DFT results

Formula, Symmetry, Case, Theory, Remark, Result
Co2PtNi, No. 139, -, GGA-PBEsol, -, atomic volume 11.7 A^3/atom
Ag3In5Sn, No. 8, "neutral Ag vacancy (VAg) (next to 2 Ag, 6 In and 2 Sn), 27-atom cell, from the pure elements", LDA, doubtful: it includes the strain energy of another functional's geometry, defect formation enthalpy ΔH_f 0.21 eV
Sc4Pd2CuGa, No. 166, "Al atom occupying a Ga lattice site (AlGa), 1 in 4", r2SCAN+D3(BJ), -, density of states N(E) averaged over approximately E_F ± 0.4 eV 0.600 states/eV per atom
Sr3Al2As4, No. 15, "Pb atom occupying an Al lattice site (PbAl), 1 in 8", DD-r2SCANH, doubtful, computed widest DOS gap near the Fermi level E_F 0.630 eV
MgZrNi2, -, "(010) thin film, about 10 Å thick (on the ordered crystal's own axes), with In for the outermost Mg", r²SCAN, -, density of states N(E) averaged over approximately E_F ± 0.2 eV 0.718 states/eV per atom
BiGaO3, No. 148, "(11-20) surface plane, 7.8 Å film", r2SCAN+D3(BJ)-ATM, -, electron affinity χ 3.14 eV
Rb2Se5, No. 12, "(010) surface plane, 8.5 Å film", GGA-PBEsol, -, electron affinity χ 3.33 eV
LaRuFeSi2, No. 119, -, r2SCAN-L, -, density of states N(E) averaged over approximately E_F ± 0.2 eV 0.560 states/eV per atom